Simulation summary

HSE06+D3(BJ) run on TiZrSnS2Se4 (space group Cm, #8) (remark: doubtful: it includes the strain energy of another functional's geometry) finished: mixing energy relative to TiSn2S2Se4 and TiZr2S2Se4 in the C2/m structure = 14.44 meV atom⁻¹